Crystal  Space group  Case  Theory  Remark  Average DOS within approximately ±0.2 eV of the Fermi level [states/eV per atom]
Pd4SiGe  P-6m2  -  r²SCAN  -  0.429
In2B3N3As2  R3m  at 3 GPa  r²SCAN+rVV10  doubtful  0.143